Computed values

Crystal  Method  Remark  Result
dissociation step *Si(CH3)2 → *SiCH3 + *CH3 on the (111) facet of Ni  harmonic transition-state theory on RPBE//rev-vdW-DF2  -  log₁₀ of the forward rate constant k_f (s⁻¹) at 200 °C 5.8; log₁₀ of the forward rate constant k_f (s⁻¹) at 300 °C 6.9; log₁₀ of the forward rate constant k_f (s⁻¹) at 400 °C 7.7; log10(k_rev/s⁻¹) at 300 °C, per site at unit coverages 7.8
WO2I* → WO2* + I* on the Si-terminated tetragonal WSi2(112) surface  harmonic transition-state theory on optB88-vdW//rev-vdW-DF2  the same calculation in rev-vdW-DF2 missed its lab check on barriers  log₁₀ of the forward rate constant k_f (s⁻¹) at 200 °C 10.5; log₁₀ of the forward rate constant k_f (s⁻¹) at 300 °C 10.8; log₁₀ of the forward rate constant k_f (s⁻¹) at 400 °C 11.0
AlO* → Al* + O* on Mo(110)  harmonic transition-state theory on optB88-vdW//rev-vdW-DF2  the same calculation in rev-vdW-DF2 missed its lab check on barriers; the saddle has no imaginary mode on a rigid slab  log₁₀ of the forward rate constant k_f (s⁻¹) at 200 °C 10.6; log₁₀ of the forward rate constant k_f (s⁻¹) at 300 °C 11.0; log₁₀ of the forward rate constant k_f (s⁻¹) at 400 °C 11.2; log10(k_rev/s⁻¹) at 300 °C, per site at unit coverages 8.8
bond cleavage in Ta(NH3)* yielding Ta(NH2)* + H* on ε-TaN(10-11) terminated by N atoms  harmonic transition-state theory on optB88-vdW//rev-vdW-DF2  the same calculation in rev-vdW-DF2 missed its lab check on barriers; the barrier may be too low, as DFT didn't follow the whole path  log₁₀ of the forward rate constant k_f (s⁻¹) at 200 °C 10.2; log₁₀ of the forward rate constant k_f (s⁻¹) at 300 °C 10.6; log₁₀ of the forward rate constant k_f (s⁻¹) at 400 °C 10.8; log10(k_rev/s⁻¹) at 300 °C, per site at unit coverages -1.8
the reaction CNC(CH3)NC* → CNC(CH2)NC* + H* on Co(0001)  harmonic transition-state theory on rev-vdW-DF2  this method missed its lab check on barriers  log₁₀ of the forward rate constant k_f (s⁻¹) at 200 °C -1.5; log₁₀ of the forward rate constant k_f (s⁻¹) at 300 °C 0.8; log₁₀ of the forward rate constant k_f (s⁻¹) at 400 °C 2.4; log10(k_rev/s⁻¹) at 300 °C, per site at unit coverages 5.6
reaction of adsorbed cyclo[C(CHCH2)CH(O)CHCHCHCH] with adsorbed O to adsorbed cyclo[C(CHCH)CH(O)CHCHCHCH] and OH on Ru(10-15)  harmonic transition-state theory on rev-vdW-DF2  this method missed its lab check on barriers  log10 of the forward rate constant in s⁻¹ at 200 °C, per site at unit coverages -2.8; log10 of the forward rate constant in s⁻¹ at 300 °C, per site at unit coverages -0.1; log10 of the forward rate constant in s⁻¹ at 400 °C, per site at unit coverages 1.8; log10(k_rev/s⁻¹) at 300 °C, per site at unit coverages 1.1
breakup of surface-bound SiHF3 into surface-bound SiHF2 and F fragments on (021)-oriented, Si-terminated C49 TiSi2 (crystal axes chosen so that a < c < b)  harmonic transition-state theory on r2SCAN+rVV10//rev-vdW-DF2  the same calculation in rev-vdW-DF2 missed its lab check on barriers  log₁₀ of the forward rate constant k_f (s⁻¹) at 200 °C 5.8; log₁₀ of the forward rate constant k_f (s⁻¹) at 300 °C 6.8; log₁₀ of the forward rate constant k_f (s⁻¹) at 400 °C 7.4; log10(k_rev/s⁻¹) at 300 °C, per site at unit coverages 3.7; log10 γ at 300 °C, γ = reaction probability per gas-surface collision -6.7
reaction ScCpCl* → Sc(Cp)* + Cl* on Al/Sc-terminated Al3Sc(111)  harmonic transition-state theory on r2SCAN+rVV10//rev-vdW-DF2  the same calculation in rev-vdW-DF2 missed its lab check on barriers; the saddle has no imaginary mode on a rigid slab  log₁₀ of the forward rate constant k_f (s⁻¹) at 200 °C 4.5; log₁₀ of the forward rate constant k_f (s⁻¹) at 300 °C 5.9; log₁₀ of the forward rate constant k_f (s⁻¹) at 400 °C 6.9; log10(k_rev/s⁻¹) at 300 °C, per site at unit coverages 12.2